DFT results

With r2SCAN, we obtain for tetragonal CaY2In3 in P4/mmm a volume-normalized absorption cross section of a small nanosphere in water (400–700 nm) of 15 μm²/μm³ and a volume-normalized absorption cross section of a small nanosphere in water (700–1350 nm) of 4.6 μm²/μm³.
With r2SCAN, we obtain for tetragonal VPd4Al in P4/mmm a volume-normalized absorption cross section of a small nanosphere in water (400–700 nm) of 17 μm²/μm³ and a volume-normalized absorption cross section of a small nanosphere in water (700–1350 nm) of 4.1 μm²/μm³.
With r2SCAN+rVV10, we obtain for LaYAsSe in R3m a volume-normalized absorption cross section of a small nanosphere in water (400–700 nm) of 8.5 μm²/μm³ and a volume-normalized absorption cross section of a small nanosphere in water (700–1350 nm) of 24 μm²/μm³.
Calculations on Sc4RuIn3 in P4/mmm with r2SCAN yield a volume-normalized absorption cross section of a small nanosphere in water (400–700 nm) of 15 μm²/μm³ and a volume-normalized absorption cross section of a small nanosphere in water (700–1350 nm) of 4.9 μm²/μm³.
Calculations on cubic Ag7Zn in Fm-3m with r2SCAN yield a volume-normalized absorption cross section of a small nanosphere in water (400–700 nm) of 35 μm²/μm³ and a volume-normalized absorption cross section of a small nanosphere in water (700–1350 nm) of 0.71 μm²/μm³.
With r2SCAN, we obtain for trigonal Y2ZnGa3 in P3m1 a volume-normalized absorption cross section of a small nanosphere in water (400–700 nm) of 14 μm²/μm³ and a volume-normalized absorption cross section of a small nanosphere in water (700–1350 nm) of 6.2 μm²/μm³.
With r2SCAN, we obtain for tetragonal PtCu2Au in P4/mmm a volume-normalized absorption cross section of a small nanosphere in water (400–700 nm) of 19 μm²/μm³ and a volume-normalized absorption cross section of a small nanosphere in water (700–1350 nm) of 4.7 μm²/μm³.
With r2SCAN, we obtain for tetragonal LuCo2Ge2 in I4/mmm a volume-normalized absorption cross section of a small nanosphere in water (400–700 nm) of 17 μm²/μm³ and a volume-normalized absorption cross section of a small nanosphere in water (700–1350 nm) of 6.4 μm²/μm³.
Calculations on orthorhombic Sc6RhGa5 in Cmmm with r2SCAN yield a volume-normalized absorption cross section of a small nanosphere in water (400–700 nm) of 14 μm²/μm³ and a volume-normalized absorption cross section of a small nanosphere in water (700–1350 nm) of 4.4 μm²/μm³.
With r2SCAN+rVV10, we obtain for monoclinic Ta2PtSe2S4 in C2/m a volume-normalized absorption cross section of a small nanosphere in water (400–700 nm) of 6.8 μm²/μm³ and a volume-normalized absorption cross section of a small nanosphere in water (700–1350 nm) of 5.5 μm²/μm³.
With r2SCAN+rVV10, we obtain for InSn2Bi in Fm-3m a volume-normalized absorption cross section of a small nanosphere in water (400–700 nm) of 5.3 μm²/μm³ and a volume-normalized absorption cross section of a small nanosphere in water (700–1350 nm) of 1.5 μm²/μm³.
Calculations on BaAg2SiTe4 in I222 with r2SCAN+rVV10 yield a volume-normalized absorption cross section of a small nanosphere in water (400–700 nm) of 4.7 μm²/μm³ and a volume-normalized absorption cross section of a small nanosphere in water (700–1350 nm) of 0.35 μm²/μm³.
With r2SCAN, we obtain for orthorhombic LaMgAuGa2 in Imm2 a volume-normalized absorption cross section of a small nanosphere in water (400–700 nm) of 15 μm²/μm³ and a volume-normalized absorption cross section of a small nanosphere in water (700–1350 nm) of 5.2 μm²/μm³.
Calculations on ScNi2As2 in P4/nmm with r2SCAN yield a volume-normalized absorption cross section of a small nanosphere in water (400–700 nm) of 17 μm²/μm³ and a volume-normalized absorption cross section of a small nanosphere in water (700–1350 nm) of 4.4 μm²/μm³.
Calculations on Pd5SnSe in P4/mmm with r2SCAN yield a volume-normalized absorption cross section of a small nanosphere in water (400–700 nm) of 20 μm²/μm³ and a volume-normalized absorption cross section of a small nanosphere in water (700–1350 nm) of 5.0 μm²/μm³.
Calculations on tetragonal BaCoZnP in P4/nmm with r2SCAN+rVV10 yield a volume-normalized absorption cross section of a small nanosphere in water (400–700 nm) of 25 μm²/μm³ and a volume-normalized absorption cross section of a small nanosphere in water (700–1350 nm) of 6.0 μm²/μm³.
Calculations on NiGaAl4 in I41/amd with r2SCAN yield a volume-normalized absorption cross section of a small nanosphere in water (400–700 nm) of 5.8 μm²/μm³ and a volume-normalized absorption cross section of a small nanosphere in water (700–1350 nm) of 8.7 μm²/μm³.
Calculations on Ba2La3Si7 in P-62m with r2SCAN yield a volume-normalized absorption cross section of a small nanosphere in water (400–700 nm) of 15 μm²/μm³ and a volume-normalized absorption cross section of a small nanosphere in water (700–1350 nm) of 5.7 μm²/μm³.
With r2SCAN, we obtain for VNiGa in I4mm a volume-normalized absorption cross section of a small nanosphere in water (400–700 nm) of 11 μm²/μm³ and a volume-normalized absorption cross section of a small nanosphere in water (700–1350 nm) of 4.6 μm²/μm³.
Calculations on orthorhombic Sr4PtAu3 in Pmm2 with r2SCAN yield a volume-normalized absorption cross section of a small nanosphere in water (400–700 nm) of 24 μm²/μm³ and a volume-normalized absorption cross section of a small nanosphere in water (700–1350 nm) of 12 μm²/μm³.
With r2SCAN, we obtain for tetragonal WRh5Ga4 in P4/mmm a volume-normalized absorption cross section of a small nanosphere in water (400–700 nm) of 14 μm²/μm³ and a volume-normalized absorption cross section of a small nanosphere in water (700–1350 nm) of 4.6 μm²/μm³.
Calculations on orthorhombic CaLaIr2Zn in Imm2 with r2SCAN yield a volume-normalized absorption cross section of a small nanosphere in water (400–700 nm) of 14 μm²/μm³ and a volume-normalized absorption cross section of a small nanosphere in water (700–1350 nm) of 5.0 μm²/μm³.
Calculations on ScPt5Ge in P4/mmm with r2SCAN yield a volume-normalized absorption cross section of a small nanosphere in water (400–700 nm) of 8.5 μm²/μm³ and a volume-normalized absorption cross section of a small nanosphere in water (700–1350 nm) of 3.0 μm²/μm³.
Calculations on tetragonal Cu4AuZn4 in I4/mmm with r2SCAN yield a volume-normalized absorption cross section of a small nanosphere in water (400–700 nm) of 21 μm²/μm³ and a volume-normalized absorption cross section of a small nanosphere in water (700–1350 nm) of 0.88 μm²/μm³.